Simulation summary

CuAu-type As2GaIn, Ag replacing Ga (AgGa), ordered alloy, lowest-energy configuration for each charge state by DD-r2SCAN (remark: the spin is unsure; not checked against measurements) => relaxation volume of the defect with charge 0 4.7 Å³, slope of the defect formation energy versus biaxial strain in the (001) plane (tensile positive) for charge state 0 -131 meV/%, formation-energy slope versus tensile strain under uniaxial stress along [100] of the tetragonal cell, q = 0 -64 meV/%
Si2N2O [Cmc21], P on Si's site next to interstitial H, in its lowest form at each charge by r2SCAN meta-GGA (remark: not checked against measurements) => relaxation volume of the defect with charge 0 -2.0 Å³, slope of the defect formation energy versus biaxial strain in the (001) plane (tensile positive) for charge state 0 7 meV/%, strain derivative of the defect formation energy under uniaxial tension along [100], charge state 0 -31 meV/%
MgO [Fm-3m], Na on Mg's site next to Sc on Mg's site, in its lowest form at each charge by HSE06 hybrid DFT (remark: not checked against measurements) => relaxation volume of the defect with charge 0 8.4 Å³, biaxial strain coefficient of the defect formation energy ((001) plane, tensile positive), lowest value over all orientations, charge state 0 -122 meV/%, (dE_f/dε_∥)_max over orientations, (001) biaxial strain, tension positive, q = 0 -112 meV/%, minimum ∂E_form/∂ε over orientations, uniaxial tension along [110] with lateral relaxation, charge state 0 -58 meV/%, strain derivative of the defect formation energy for uniaxial stress along [110] (tensile strain positive), charge state 0, maximum over defect orientations -53 meV/%
monoclinic hafnia, Lu replacing Hf complexed with an interstitial Cu atom (Lu_{Hf}–Cu_{i}), most favourable atomic arrangement for each defect charge by r2SCAN meta-GGA (remark: not checked against measurements) => relaxation volume of the defect with charge 0 11.0 Å³, slope of the defect formation energy versus biaxial strain in the (001) plane (tensile positive) for charge state 0 -196 meV/%, strain derivative of the defect formation energy under uniaxial tension along [100], charge state 0 -66 meV/%
silicon (Si), Ga substitutional complexed with a Sn substitutional (GaSi–SnSi), most favourable atomic arrangement for each defect charge by r2SCAN meta-GGA (remark: the pair may not be bound) => trace of the relaxation volume tensor for q = -1, EF at the VBM 14.1 Å³, relaxation volume in charge state -1 with the Fermi level at the conduction band minimum 16.9 Å³, biaxial strain coefficient of the formation energy ((001) plane, tensile strain positive) in charge state -1, Fermi energy at the valence-band maximum -108 meV/%, strain derivative of the defect formation energy for uniaxial stress along [110] (tensile strain positive), charge state -1, EF at the VBM, minimum over defect orientations -52 meV/%, strain coefficient of the formation energy (tension positive) for uniaxial loading along [110] with free lateral relaxation, most positive over orientations, charge -1, Fermi level at EV -49 meV/%
4H-silicon carbide, interstitial Cr atom (Cr_{i}), at the energy minimum of the migration path by r2SCAN meta-GGA (remark: not checked against measurements) => trace of the relaxation volume tensor for q = +1, EF at the VBM 8.2 Å³, relaxation volume in charge state +1 with the Fermi level at the conduction band minimum 8.6 Å³
monoclinic zirconium dioxide [P2_1/c, No. 14], Al replacing Zr complexed with N replacing O (AlZr–NO), most favourable atomic arrangement for each defect charge by DD-r2SCAN (remark: not checked against measurements) => trace of the relaxation volume tensor for q = +2, EF at the VBM -2.6 Å³, relaxation volume in charge state +2 with the Fermi level at the conduction band minimum -2.0 Å³, biaxial strain coefficient of the formation energy ((001) plane, tensile strain positive) in charge state +2, Fermi energy at the valence-band maximum -48 meV/%, slope of defect formation energy vs. tensile strain, uniaxial stress along [100], charge +2, Fermi level at the valence band edge -20 meV/%
hexagonal germania, N replacing O complexed with P replacing Ge (NO–PGe), most favourable atomic arrangement for each defect charge by HSE06 hybrid DFT (remark: not checked against measurements) => relaxation volume of the defect with charge 0 -9.3 Å³, slope of the defect formation energy versus biaxial strain in the (001) plane (tensile positive) for charge state 0 22 meV/%, minimum ∂E_form/∂ε over orientations, uniaxial tension along [100] with lateral relaxation, charge state 0 -4 meV/%, strain derivative of the defect formation energy for uniaxial stress along [100] (tensile strain positive), charge state 0, maximum over defect orientations 21 meV/%
rhombohedral LAO, Ca replacing La complexed with Hf replacing Al (CaLa–HfAl), most favourable atomic arrangement for each defect charge by HSEsol (remark: rough, as the host's stress is far from linear; depends on the cell's size; not checked against measurements) => relaxation volume of the defect with charge 0 12.7 Å³, slope of the defect formation energy versus biaxial strain in the (001) plane (tensile positive) for charge state 0 -51 meV/%, minimum ∂E_form/∂ε over orientations, uniaxial tension along [100] with lateral relaxation, charge state 0 -34 meV/%, strain derivative of the defect formation energy for uniaxial stress along [100] (tensile strain positive), charge state 0, maximum over defect orientations 23 meV/%
germanium (Ge), As substitutional complexed with an As substitutional (AsGe–AsGe), most favourable atomic arrangement for each defect charge by DD-r2SCAN => relaxation volume of the defect with charge 0 6.2 Å³, slope of the defect formation energy versus biaxial strain in the (001) plane (tensile positive) for charge state 0 -37 meV/%, minimum ∂E_form/∂ε over orientations, uniaxial tension along [110] with lateral relaxation, charge state 0 -42 meV/%, strain derivative of the defect formation energy for uniaxial stress along [110] (tensile strain positive), charge state 0, maximum over defect orientations 6 meV/%
cubic boron arsenide, As antisite on the B site complexed with Si replacing B (AsB–SiB), most favourable atomic arrangement for each defect charge by DD-r2SCAN (remark: not checked against measurements) => trace of the relaxation volume tensor for q = -1, EF at the VBM 30.4 Å³, relaxation volume in charge state -1 with the Fermi level at the conduction band minimum 31.5 Å³, lower bound over defect orientations of the formation energy change per unit tensile biaxial strain in the (001) plane, charge -1, Fermi level at VBM -461 meV/%, (dE_f/dε_∥)_max over orientations, (001) biaxial strain, tension positive, q = -1, EF = E_VBM -348 meV/%, strain derivative of the defect formation energy for uniaxial stress along [110] (tensile strain positive), charge state -1, EF at the VBM, minimum over defect orientations -229 meV/%, strain coefficient of the formation energy (tension positive) for uniaxial loading along [110] with free lateral relaxation, most positive over orientations, charge -1, Fermi level at EV -159 meV/%
bromellite (beryllium oxide), interstitial Hf atom (Hf_{i}), at the energy minimum of the migration path by DFT (PBEsol) (remark: a rival form or path lies close; not checked against measurements) => trace of the relaxation volume tensor for q = +4, EF at the VBM 26.6 Å³, relaxation volume in charge state +4 with the Fermi level at the conduction band minimum 57.4 Å³
beta-Ga2O3 [C2/m], Be on Ga's site next to interstitial H, in its lowest form at each charge by HSE06 hybrid DFT (remark: not checked against measurements) => relaxation volume of the defect with charge 0 -6.2 Å³, slope of the defect formation energy versus biaxial strain in the (001) plane (tensile positive) for charge state 0 115 meV/%, strain derivative of the defect formation energy under uniaxial tension along [100], charge state 0 3 meV/%
iridium monosilicide (IrSi) [Pnma, No. 62], interstitial He atom (He_{i}), lowest-energy site, He coordinated by 4 Si and 5 Ir by r2SCAN meta-GGA (remark: rough, from a coarse k-mesh) => Ω_rel 4.8 Å³
carbon (C) [Fd-3m, No. 227], Mg substitutional complexed with a Sn substitutional (MgC–SnC), most favourable atomic arrangement for each defect charge by r2SCAN meta-GGA => relaxation volume of the defect with charge 0 23.0 Å³, slope of the defect formation energy versus biaxial strain in the (001) plane (tensile positive) for charge state 0 -1153 meV/%, minimum ∂E_form/∂ε over orientations, uniaxial tension along [110] with lateral relaxation, charge state 0 -732 meV/%, strain derivative of the defect formation energy for uniaxial stress along [110] (tensile strain positive), charge state 0, maximum over defect orientations -406 meV/%
zinc-blende ZnS, Al replacing Zn complexed with an interstitial H atom (Al_{Zn}–H_{i}), most favourable atomic arrangement for each defect charge by r2SCAN meta-GGA (remark: the pair may not be bound; not checked against measurements) => trace of the relaxation volume tensor for q = +2, EF at the VBM 19.0 Å³, relaxation volume in charge state +2 with the Fermi level at the conduction band minimum 37.8 Å³, lower bound over defect orientations of the formation energy change per unit tensile biaxial strain in the (001) plane, charge +2, Fermi level at VBM -86 meV/%, (dE_f/dε_∥)_max over orientations, (001) biaxial strain, tension positive, q = +2, EF = E_VBM -70 meV/%, strain derivative of the defect formation energy for uniaxial stress along [110] (tensile strain positive), charge state +2, EF at the VBM, minimum over defect orientations -58 meV/%, strain coefficient of the formation energy (tension positive) for uniaxial loading along [110] with free lateral relaxation, most positive over orientations, charge +2, Fermi level at EV -30 meV/%
cassiterite (tin dioxide), Ga replacing Sn complexed with Sb replacing Sn (GaSn–SbSn), most favourable atomic arrangement for each defect charge by HSEsol (remark: the pair may not be bound; not checked against measurements) => trace of the relaxation volume tensor for q = +2, EF at the VBM -4.6 Å³, relaxation volume in charge state +2 with the Fermi level at the conduction band minimum 12.5 Å³
alpha-quartz SiO2 [P3221], C on Si's site next to S on O's site, in its lowest form at each charge by r2SCAN meta-GGA (remark: not checked against measurements) => trace of the relaxation volume tensor for q = +1, EF at the VBM 0.2 Å³, relaxation volume in charge state +1 with the Fermi level at the conduction band minimum 15.1 Å³
gallium antimonide (GaSb), Ti replacing Ga (TiGa), most favourable atomic arrangement for each defect charge by HSE06 hybrid DFT (remark: not checked against measurements) => relaxation volume of the defect with charge 0 8.0 Å³, biaxial strain coefficient of the defect formation energy ((001) plane, tensile positive), lowest value over all orientations, charge state 0 -40 meV/%, (dE_f/dε_∥)_max over orientations, (001) biaxial strain, tension positive, q = 0 -13 meV/%, minimum ∂E_form/∂ε over orientations, uniaxial tension along [110] with lateral relaxation, charge state 0 -19 meV/%, strain derivative of the defect formation energy for uniaxial stress along [110] (tensile strain positive), charge state 0, maximum over defect orientations -6 meV/%
boron nitride (BN) [F-43m, No. 216], interstitial Be atom (Be_{i}), at the energy minimum of the migration path by r2SCAN meta-GGA (remark: not checked against measurements) => trace of the relaxation volume tensor for q = +2, EF at the VBM 6.8 Å³, relaxation volume in charge state +2 with the Fermi level at the conduction band minimum 7.8 Å³
gallium phosphide (GaP), Au replacing Ga (AuGa), most favourable atomic arrangement for each defect charge by HSE06 hybrid DFT (remark: not checked against measurements) => trace of the relaxation volume tensor for q = -1, EF at the VBM 2.4 Å³, relaxation volume in charge state -1 with the Fermi level at the conduction band minimum 5.6 Å³, lower bound over defect orientations of the formation energy change per unit tensile biaxial strain in the (001) plane, charge -1, Fermi level at VBM -89 meV/%, (dE_f/dε_∥)_max over orientations, (001) biaxial strain, tension positive, q = -1, EF = E_VBM 22 meV/%, strain derivative of the defect formation energy for uniaxial stress along [110] (tensile strain positive), charge state -1, EF at the VBM, minimum over defect orientations -43 meV/%, strain coefficient of the formation energy (tension positive) for uniaxial loading along [110] with free lateral relaxation, most positive over orientations, charge -1, Fermi level at EV 11 meV/%
θ-tantalum nitride, Ni replacing Ta (NiTa) by RPBE (remark: not checked against measurements) => Ω_rel -2.1 Å³, formation energy sensitivity to equibiaxial tensile strain in the (001) plane, ∂E_form/∂ε -2 meV/%, formation energy change per unit tensile strain under [100] uniaxial stress -1 meV/%
alpha-aluminum oxide [R-3c, No. 167], La replacing Al complexed with Si replacing Al (LaAl–SiAl), most favourable atomic arrangement for each defect charge by r2SCAN meta-GGA (remark: the pair may not be bound; not checked against measurements) => trace of the relaxation volume tensor for q = +2, EF at the VBM 15.7 Å³, relaxation volume in charge state +2 with the Fermi level at the conduction band minimum 31.6 Å³
zinc-blende InP [F-43m], Be on In's site next to O on P's site, in its lowest form at each charge by r2SCAN meta-GGA => relaxation volume of the defect with charge 0 -31.5 Å³, slope of the defect formation energy versus biaxial strain in the (001) plane (tensile positive) for charge state 0 122 meV/%, minimum ∂E_form/∂ε over orientations, uniaxial tension along [110] with lateral relaxation, charge state 0 20 meV/%, strain derivative of the defect formation energy for uniaxial stress along [110] (tensile strain positive), charge state 0, maximum over defect orientations 101 meV/%